Calculated properties

1. SiOCH, modeled as methylated amorphous SiO2 with 2.8 Si-CH3 and 1.4 OH per nm², reaction OH* + benzotriazole → C6H4N3* + H2O, 1.45 nm² cell, gas at 10 Pa: transition-state theory on ωB97M-V//r2SCAN+rVV10 (remark: r2SCAN+rVV10 missed its lab check on sticking probabilities; one patch of a glass that a learned potential made; the slab may have a lower form) log10(r_net / s⁻¹) per site at 150 °C, competing reactions neglected -8.9, log10(r_net / s⁻¹) per site at 250 °C, competing reactions neglected -7.6, log10(r_net / s⁻¹) per site at 350 °C, competing reactions neglected -6.7, log10(r_net / s⁻¹) per site at 450 °C, competing reactions neglected -6.0
2. amorphous HfO2 with 6.7 OH per nm², reaction O-H* + ZrCp(NMe2)3 → O-Zr(C5H5)(NMe2)2* + HNMe2 (first ligand exchange), 1.19 nm² cell: rev-vdW-DF2//r2SCAN+rVV10 (remark: r2SCAN+rVV10 missed its lab check on barriers; a barrierless path may exist; one patch of a glass that a learned potential made; other bonds change too) reverse barrier from the adsorbed products 0.58 eV, Ea,overall incl. desorption (largest energy increase from any state to a later one) 0.48 eV